crystal & space group & theory & remark & result & experiment \\
\hline
Ta$_3$Si$_5$P & C2 & r2SCAN & - & bulk modulus 194 GPa & - \\
Sc$_2$CoAl$_4$Ge$_2$ & I4/mmm & r2SCAN & - & formation energy -0.62 eV per atom & - \\
Na$_2$TaWO$_6$ & I4/mmm & r2SCAN & - & calculated band gap E$_g$ 0.00 eV & - \\
Sc$_4$Ir$_7$Si$_6$ & Im$\bar{3}$m & PBE & - & mean atomic volume 15.4 Å^3/atom & - \\
K$_2$AgPdF$_6$ & I4/m & r2SCAN & - & net magnetization 0.10 μB/atom & - \\
La$_2$MgAl$_2$ & P4/mbm & r2SCAN & - & mean atomic volume 28.3 Å^3/atom & - \\
Ho$_2$O$_3$ & C2/m & HSE06 & - & mass density 9.35 g/cm³; decomposition energy ΔE$_d$ (compound minus competing phases) 45 meV/atom & Ho2O3 (cubic, Ia-3): density 8.36 g/cm³ \\
Nd3MnAlS7 & P63 & r2SCAN & 4f moments left out & maximum on-site magnetic moment 4.22 μB; saturation magnetisation μ_0M_s 0.00 T; lowest energy among non-FM spin configurations, referenced to FM -91 meV per magnetic atom & - \\
Li4SmTl3 & Ima2 & r2SCAN & - & mean atomic volume 21.3 Å^3/atom & - \\
NaTl2InF6 & Fm-3m & HSE06 & - & calculated band gap E$_g$ 5.60 eV & - \\
B$_2$O$_3$ & Pbcn & DD-r2SCANH & - & DD-r2SCANH minimum direct gap minus fundamental gap 0.23 eV & - \\
NiFeOF$_3$ & Pmmm & r2SCAN+U & - & maximum on-site magnetic moment 4.01 μB; saturation magnetisation μ_0M_s 0.00 T; lowest energy among non-FM spin configurations, referenced to FM -102 meV per magnetic atom & - \\
TlSr$_2$TaO$_6$ & P2$_1$/c & r2SCAN & - & mass density 7.79 g/cm³; decomposition energy ΔE$_d$ (compound minus competing phases) -7 meV/atom; cohesive energy 5.74 eV per atom & - \\
tetragonal double perovskite Sr$_2$ZnWO$_6$ & - & HSEsol & - & calculated smallest direct gap 4.83 eV; mass density 7.11 g/cm³; decomposition energy ΔE$_d$ (compound minus competing phases) -12 meV/atom & - \\
BeCN2 & P63/mmc & r2SCAN+rVV10 & - & mean atomic volume 8.1 Å^3/atom & - \\
orthorhombic perovskite ErAlO$_3$ & - & PBE & - & formation energy -3.32 eV per atom & - \\